Calculated properties

Q: What does RPBE//rev-vdW-DF2 give for Si2H6 on Mo3Si(110) with Si termination and an F precoverage of 14.8 per nm² (1.35 nm² surface supercell) (remark: the same calculation in rev-vdW-DF2 missed its lab check on clean surfaces; the surface itself rearranges; the layer rearranges into a lower form than its reference; it may split as it lands; may include a further rebuilding of the surface)?
A: The adsorbate binding energy (negative = attractive) is 0.19 eV.

Q: What does PBE0-D3(BJ) on r2SCAN+rVV10 geometries give for the reaction Zn-O + H2O → Zn-OH + H-O of one molecule with one Zn-O bond in amorphous ZnSnO3 (at one 2 Å bond picked for a low transition state, with the attacked Zn bonded to 4 O, and the leaving O to 2 Zn and 1 Sn at angles of 97° and 125° to the bond) (remark: a learned potential made the glass)?
A: The calculated band gap at Γ of the host cell before the molecule is added is 3.16 eV, the calculated E_g(Γ) of the cell in the reactant complex is 3.10 eV, the calculated gamma-point energy gap of the simulation cell at the TS geometry is 3.16 eV and the calculated product-state energy gap of the cell at the Gamma point is 3.08 eV.

Task: estimate the r2SCAN on HSE06 geometries result for Ga on Hf's site next to La on Hf's site in HfZrO4 (Pc) (polar orthorhombic phase, Hf and Zr in alternate (001) planes, charge -1, spin 1/2, about C1 symmetry, nucleus: Zr with 7 O at 2.05 to 2.32 Å, 2.15 Å from the atom with the most spin) (remark: this charge is never the stable one).
Answer: quadrupolar coupling constant of ⁹¹Zr 25.8 MHz and site spin magnetisation (Voronoi-cell integration) 0.006 electrons

Q: What does BEEF-vdW on rev-vdW-DF2 geometries give for an ordered monolayer of the carboxylic acid C13H10O2 (R-COOH → RCOO* + ½ H2, R = biphenyl-4-yl) on pristine Co(0001) (packing density 3.81 molecules/nm², 2 per supercell) (remark: not checked against measurements; uncertain by about 0.2 μB)?
A: The FM slab spin moment difference, coated minus uncoated is 0.0 μB per molecule.

Q: What does HSE give for a Ga vacancy near the interface between Al2SiO5 and GaN(0001) (6.1 Å inside GaN from its Ga-polar (0001) interface with Al2SiO5 (interface 1), bonded to 4 N) (remark: one site in one model; the defect moves or rebonds away from this site)?
A: The total spin magnetic moment (q = +3) is 0.00 μ_B and the d_min(N–N) across the vacancy, q = +3 is 1.26 Å.

Q: What does rev-vdW-DF2 give for solid Hg(S2CNMe2)2 (molecular solid crystallizing in C2/c, primitive cell containing 2 formula units) (remark: this method missed its lab check on differences between like compounds; the molecule's bonding changes as it leaves the crystal; this functional's sublimation energies depend on the pseudopotentials)?
A: The electronic energy change on sublimation (no vibrational terms) is 161.7 kJ/mol, the heat of sublimation at 298 K is 157.6 kJ/mol, the ΔE (crystal → unrelaxed gas-phase molecules) is 178.5 kJ/mol and the ΔE_intra (crystal conformation → relaxed gas-phase conformation) is -16.7 kJ/mol.

Task: estimate the GGA-PBEsol result for the Ag impurity at a coherent Ir(111)–Ru(0001) interface (areal solute density 1/0.77 nm⁻², commensurate 1:1 surface cells, θ = 0°, ε(Ru) = 0.5%, 0.5%) (remark: not checked against measurements; an idealized interface, with no sites tried inside the Ru).
Answer: solute binding energy at the most stable site relative to a substitutional site in bulk Ir, negative if bound -0.10 eV

Q: What does GGA-PBEsol give for MoP (P-6m2) (WC-type phase, under pure shear stress on (0001) along [2-1-10])?
A: The Cauchy shear stress τ under 21% shear deformation is 27.5 GPa.